Calculated properties

We ran r²SCAN+U on AlTiTaO6 (P42nm) and found that its magnetization M is 0.00 Bohr magnetons per atom.

We ran r²SCAN on Mg2NiRu3Sb2 (P-4m2, tetragonal) and found that its magnetization M is 0.00 Bohr magnetons per atom.

We ran r²SCAN on Y3Tl (Pm-3m, cubic) and found that its magnetization M is 0.47 Bohr magnetons per atom.

When Tl2AuGaSe4 (I4/mcm, tetragonal) is calculated with r²SCAN+rVV10, the magnetization M is 0.00 Bohr magnetons per atom.

When Rb3GdF6 (P21/c, monoclinic) is calculated with r²SCAN (remark: the magnetic order is undecided), the magnetization M is 0.70 Bohr magnetons per atom.

We ran r²SCAN on CuReO4 (P63, hexagonal) and found that its magnetization M is 0.00 Bohr magnetons per atom.

When Mn3Ni2PtSb3 (P3m1, trigonal) is calculated with r²SCAN, the magnetization M is 1.37 Bohr magnetons per atom.

We ran r²SCAN on K2Cu2IrO6 (C2/m, monoclinic) and found that its magnetization M is 0.00 Bohr magnetons per atom.

We ran r²SCAN+rVV10 on BeNiI (P4/nmm) and found that its magnetization M is 0.00 Bohr magnetons per atom.

When Rb3P (Fm-3m, cubic) is calculated with r²SCAN, the magnetization M is 0.00 Bohr magnetons per atom.

When Li2MgHfO4 (I-4m2, tetragonal) is calculated with r²SCAN, the magnetization M is 0.00 Bohr magnetons per atom.

We ran r²SCAN on VFeB2 (Imma, orthorhombic) and found that its magnetization M is 0.50 Bohr magnetons per atom.

When CaGeI4 (C2/m, monoclinic) is calculated with r²SCAN+rVV10, the magnetization M is 0.00 Bohr magnetons per atom.

We ran r²SCAN+rVV10 on CsNaPdBi2 (Cmcm, orthorhombic) and found that its magnetization M is 0.00 Bohr magnetons per atom.

We ran r²SCAN on Li3Bi (R-3m, rhombohedral) and found that its magnetization M is 0.00 Bohr magnetons per atom.

When Cu2Co3O8 (C2/m, monoclinic) is calculated with r²SCAN, the magnetization M is 0.38 Bohr magnetons per atom.

We ran r²SCAN+rVV10 on LaLuOSe2 (P21/m) and found that its magnetization M is 0.00 Bohr magnetons per atom.

When Y2PdSi3 (P6/mmm, hexagonal) is calculated with GGA-PBE, the magnetization M is 0.00 Bohr magnetons per atom.

We ran GGA-PBE on TaIr2B2 (Cc) and found that its magnetization M is 0.00 Bohr magnetons per atom.

We ran r²SCAN on NaPt2Te (R-3m, rhombohedral) and found that its magnetization M is 0.00 Bohr magnetons per atom.

When LiCaRh2In2 (P21/m, monoclinic) is calculated with r²SCAN, the magnetization M is 0.00 Bohr magnetons per atom.

We ran GGA-PBE on CaAgBi (P63mc, hexagonal) and found that its magnetization M is 0.00 Bohr magnetons per atom.

When GaAsSe (P213, cubic) is calculated with GGA-PBE, the magnetization M is 0.00 Bohr magnetons per atom.

When SrMgCu2P2 (P63/mmc, hexagonal) is calculated with HSE, the magnetization M is 0.00 Bohr magnetons per atom.